Computed values

* CoCp2 adsorbed on bare GaAs(110), coverage 0.74 per nm², intact: RPBE-D3//r2SCAN+rVV10 (remark: the same calculation in r2SCAN+rVV10 missed its lab check) adsorbate binding energy E_b (more negative = stronger binding) -0.86 eV
* gas-phase dissociative electron attachment e⁻ + YPhCl2 → YCl2 + Ph⁻: CCSD(T)//ωB97X-D3(BJ) (remark: not checked against measurements) 0 K thermochemical threshold energy 2.40 eV
* interstitially dissolved P in the subsurface region of Ti5Si3(0001) terminated by Si and Ti, 2.1 P atoms/nm², most stable site 2.15 to 4.3 Å deep: RPBE on rescaled rev-vdW-DF2 geometries (remark: the same calculation in rev-vdW-DF2 missed its lab check on pure metals) E_abs(P) vs. PH3(g) − 3/2 H2(g) (exothermic if < 0) -1.95 eV, energy relative to the P adatom -0.32 eV
* Fe(C3H2O4)3³⁻ ion in water solution, octahedral, sextet, ligand bound by 6 carboxyl O; ligand, in any protonation state: malonate: B3LYP-D4/C-PCM with 12 explicit outer waters average Fe–O(carboxyl) bond length 2.022 angstrom, number of hydrogen bonds donated to outer-sphere water molecules 0.00, total number of HBs accepted from the outer solvating waters 12
* aqueous cleavage of the Ti-N bond of Ti(OOH)(OH)2-NHTi(OH)3 (a cluster model of titanium nitride in peroxide) by HF, 3 further explicit waters, etchant at 1 mol/L, a path on which the metal first binds the new group: ωB97M-V/SMD//B3LYP-D4 (remark: this method missed its lab check; includes the metal's uptake of water; the metal may hold too few waters; forms with a further bridge, which can be much lower, were left out) reactant complex (RC) electronic energy relative to infinitely separated reactants -102.3 kJ/mol, electronic energy change from the separated reactants to the first transition state (forming the Ti-F bond) -91.2 kJ/mol, electronic energy of the uncleaved intermediate with a new non-water group attached to the metal, relative to the sum of the isolated reactant energies -128.2 kJ/mol, electronic energy of TS2 (Ti-N bond cleavage) relative to the separated reactants -87.9 kJ/mol, ΔE_elec of the product complex vs. separated reactants -203.0 kJ/mol
* InGaZnO4 (amorphous, 6.9 surface OH per nm²), C atom (in C12H33HfN4; bonded to 3 H and C; one of 4 alike) of reacted Hf(NEtMe)4 (turned into C12H33HfN4 (with H from the slab, on Ga and O)), coverage 0.43 per nm²: r2SCAN ΔSCF on r2SCAN+rVV10 geometries (remark: not checked against measurements; one small patch, and a learned potential made the glass; the surface is metastable, as it has a lower form; other products may be lower) C 1s CLS (ref.: C bonded to 3 H and 1 C in gaseous Hf(NMeEt)4) -0.43 eV, carbon 1s initial-state core-level shift relative to C bonded to 3 H and C in gaseous Hf(NEtMe)4 0.25 eV, ΔE_FS for C 1s relative to C bonded to 3 H and C in gaseous Hf(NEtMe)4 -0.68 eV
* adsorbed 4-atom Pt cluster on hydroxylated monoclinic-phase HfO2(-111) carrying 2.3 terminal and 2.3 bridging OH per nm², unreacted with the surface: PBEsol (remark: the same calculation in r2SCAN+rVV10 missed its lab check) energy of the heaped or upright form relative to the flat-lying form -0.64 eV
* OH⁻ attack on a Ti(OH)F2-OTi(OH)3 cluster representing TiO2 with Ti–O bond rupture in aqueous medium, 3 further explicit waters, etchant at 1 mol/L, hydrolysis: ωB97M-V/SMD//B3LYP-D4 (remark: this method missed its lab check; includes the metal's uptake of water; the metal may hold too few waters; forms with a further bridge, which can be much lower, were left out) G(reactant complex) − G(separated reactants) at 25 °C -74.6 kJ/mol, ΔG(separated reactants → TS) at 25 °C for Ti–O rupture -37.3 kJ/mol, ΔG(separated reactants → product complex) at 25 °C -48.6 kJ/mol
* gaseous Nb(SiH3)Cl4, name: tetrachloro(silyl)niobium: G0W0@ωB97X-D3(BJ)//ωB97X-D3(BJ) (remark: not checked against measurements) negative of the energy of occupied level 7 relative to vacuum, counted from the highest, degenerate levels grouped 13.6 eV, negative of the energy of occupied level 8 relative to vacuum, counted from the highest, degenerate levels grouped 13.7 eV, negative of the energy of occupied level 9 relative to vacuum, counted from the highest, degenerate levels grouped 13.8 eV, negative of the energy of occupied level 10 relative to vacuum, counted from the highest, degenerate levels grouped 14.2 eV, negative of the energy of occupied level 11 relative to vacuum, counted from the highest, degenerate levels grouped 14.2 eV, negative of the energy of occupied level 12 relative to vacuum, counted from the highest, degenerate levels grouped 18.1 eV
* fluorinated wurtzite ZnO (10-10) surface with an F coverage of 11.9 nm⁻², ligand transfer F* + B(NMe2)3 → NMe2* + BF(NMe2)2, which hands NMe2 to a top Zn atom (originally bonded to 4 F and 1 O), 1.34 nm² cell: transition-state theory on r2SCAN+rVV10 (remark: this method missed its lab check on barriers; a structure isn't fully relaxed; its electronic state is in doubt; other bonds change too; the path was followed in a higher electronic state; the products lie above the transition state; the surface is metastable, as it has a lower form) log10(k/s⁻¹) from the adsorbed state at 150 °C 1.1, log10(k/s⁻¹) from the adsorbed state at 250 °C 3.2, log10(k/s⁻¹) from the adsorbed state at 350 °C 4.6
* amorphous In-Ga-Zn oxide (In:Ga:Zn = 3:2:1), Zn atom (bonded to 5 O at 1.90 to 2.18 Å), defect-free, quenched sample 8: LAK on r2SCAN geometries (remark: such values missed their lab check; a learned potential made the glass) QCC C_Q for Zn-67 8.9 MHz
* GaN(10-10), with one NH2 on each top Ga and one H on each top N, band of the rock of NH2 bonded to Ga (2 modes per cell) at the reacting site before the step N-H* + SiMe3(NMe2) → N-SiMe3* + HNMe2, 1.0 nm² cell: rev-vdW-DF2 intensity-weighted mean harmonic frequency 844 cm⁻¹
* tetragonal MoSi2(110) ∥ 3C-SiC(111) (Si-terminated) coincidence interface with S on an Si site, one solute atom per 0.71 nm², matched at 4:9 surface cells, rotated by 0.1°, SiC strained by -2% and -2.3%: r2SCAN (remark: not checked against measurements; an idealized interface, with no sites tried inside the SiC) free-surface segregation energy from a substitutional site in bulk MoSi2 (negative if bound), solute on the MoSi2 fracture surface -2.44 eV
* reaction Ir(hfac)(CO)2* → Ir(CO)2* + hfac* on Ir(111) precovered with 5.6 NH per nm², 1.61 nm² cell, hfac: hexafluoroacetylacetonate: harmonic transition-state theory on optB88-vdW//rev-vdW-DF2 (remark: the same calculation in rev-vdW-DF2 missed its lab check on clean surfaces' barriers; the layer has a lower arrangement that the search missed; the barrier may be too high, as the path starts above the reactants' lowest state; counts from the reactant's rearranged layer; the top may be too high, as its layer is in a higher form than the reactant's; the search may have missed a lower arrangement of the layer; may be too fast, as any rise to the separated fragments isn't counted) log10(reaction probability per collision from the gas) at 300 °C, site blocking by the layer ignored 0.0
* gaseous NbF4(NEtMe), name: (ethylmethylamido)tetrafluoroniobium: ωB97M-V without VV10//ωB97X-D3(BJ) μ_tot 4.85 D
* the reaction Al(Me-amd)I* → Al(Me-amd)* + I* on Al/Cu-terminated η2-CuAl(001) (axes b < c < a), Me-amd: N,N'-dimethylacetamidinate: r2SCAN+rVV10//rev-vdW-DF2 (remark: this method puts whole depositions too far uphill) reaction energy for separately adsorbed reactants and products 0.82 eV